Computed values

When Ti₂WVO₈ [Cmmm, no. 65] is calculated with PBEsol (remark: not the ground state; without LO-TO splitting), the ω_max(Γ) is 738 cm⁻¹.

We ran GFN1-xTB (tight binding) on SnSi₅ [P3m1, no. 156] (biaxially strained by -2.4% in the (0001) plane) (remark: without LO-TO splitting) and found that its ω_max(Γ) is 475 cm⁻¹.

We ran PBEsol on KCdI₃ [Pm-3m, no. 221] (remark: without LO-TO splitting) and found that its ω_max(Γ) is 120 cm⁻¹.

When Sr₃Nb₂TiO₉ [P-3m1, no. 164] is calculated with MACE-MPA-0 (machine-learned potential) (remark: without LO-TO splitting), the ω_max(Γ) is 663 cm⁻¹.

When Pb₃BPO₃ [P6₃/mmc, no. 194] is calculated with SevenNet-0 (machine-learned potential) (remark: without LO-TO splitting), the ω_max(Γ) is 1136 cm⁻¹.

We ran MACE-MPA-0 (machine-learned potential) on ZnSc₂GeO₆ [I4/m, no. 87] (remark: without LO-TO splitting) and found that its ω_max(Γ) is 857 cm⁻¹.

When PtNiSi [P6₃/mmc, no. 194] is calculated with revPBE (remark: without LO-TO splitting), the ω_max(Γ) is 349 cm⁻¹.

We ran PBEsol on ordered Sn₀.₂₅Ge₀.₇₅ [P6₃mc, no. 186] (biaxially strained by -1% in the (0001) plane) (remark: without LO-TO splitting) and found that its ω_max(Γ) is 261 cm⁻¹.

We ran PBE on NiAs-type AlP [P63/mmc] (+0.5% biaxial strain in the (0001) plane) (remark: without LO-TO splitting) and found that its ω_max(Γ) is 437 cm⁻¹.

When WRh [P-6m2, no. 187] is calculated with vdW-DF-C09 (remark: without LO-TO splitting), the ω_max(Γ) is 189 cm⁻¹.

When RbSr₂AsBr₂ [P-6m2, no. 187] is calculated with r2SCAN (remark: without LO-TO splitting), the ω_max(Γ) is 181 cm⁻¹.

We ran LDA on Cs₂SnCdCl₆ [P4/mmm, no. 123] (remark: without LO-TO splitting) and found that its ω_max(Γ) is 264 cm⁻¹.

When YSc₂InN₄ [P2/m, no. 10] (applied [100]–[010] shear of +3%) is calculated with PBEsol (remark: without LO-TO splitting), the ω_max(Γ) is 613 cm⁻¹.

We ran PBE on ordered Hf₀.₅Ti₀.₅N [P4/nmm, no. 129] (remark: without LO-TO splitting) and found that its ω_max(Γ) is 609 cm⁻¹.

When Li₂CdPb [Fm-3m, no. 225] (at the lattice parameters of Li₂CdSb) is calculated with PBEsol (remark: without LO-TO splitting), the ω_max(Γ) is 296 cm⁻¹.

We ran PBE on CoNiAs₂ [P-3m1, no. 164] (remark: without LO-TO splitting) and found that its ω_max(Γ) is 286 cm⁻¹.